DFT results

We ran r2SCAN+rVV10 shifted to the HSE06 gap on Ra$_{2}$AtBrF$_{2}$ [P4mm] and found that its direct-transition absorption onset at α = 1 × 10⁴ cm⁻¹ is 4.82 eV, its calculated absorption onset energy minus bandgap is 0.04 eV, its direct-transition absorption onset at α = 10 × 10⁴ cm⁻¹ is 5.60 eV, its absorption coefficient at 589 nm from direct transitions is 0.00 per μm and its ideal solar conversion efficiency of a 0.5 micron thick PV cell without phonon-assisted absorption is 0.0 %.
We ran r2SCAN shifted to the HSE06 gap on ScNbO$_{4}$ [Cmmm] and found that its direct-transition absorption onset at α = 1 × 10⁴ cm⁻¹ is 4.44 eV, its calculated absorption onset energy minus bandgap is 0.81 eV, its direct-transition absorption onset at α = 10 × 10⁴ cm⁻¹ is 4.90 eV, its absorption coefficient at 589 nm from direct transitions is 0.00 per μm and its ideal solar conversion efficiency of a 0.5 micron thick PV cell without phonon-assisted absorption is 0.0 %.
We ran r2SCAN+rVV10 shifted to the HSE06 gap on NaPb$_{2}$LaBr$_{8}$ [P2/m] and found that its direct-transition absorption onset at α = 1 × 10⁴ cm⁻¹ is 4.15 eV, its calculated absorption onset energy minus bandgap is 0.13 eV, its direct-transition absorption onset at α = 10 × 10⁴ cm⁻¹ is 4.38 eV, its absorption coefficient at 589 nm from direct transitions is 0.00 per μm and its ideal solar conversion efficiency of a 0.5 micron thick PV cell without phonon-assisted absorption is 0.0 %.
When LiPbAcS$_{3}$ [P2$_{1}$/m] is calculated with r2SCAN+rVV10 shifted to the HSE06 gap, the direct-transition absorption onset at α = 1 × 10⁴ cm⁻¹ is 3.17 eV, the calculated absorption onset energy minus bandgap is 0.45 eV, the direct-transition absorption onset at α = 10 × 10⁴ cm⁻¹ is 3.65 eV, the absorption coefficient at 589 nm from direct transitions is 0.00 per μm and the ideal solar conversion efficiency of a 0.5 micron thick PV cell without phonon-assisted absorption is 3.4 %.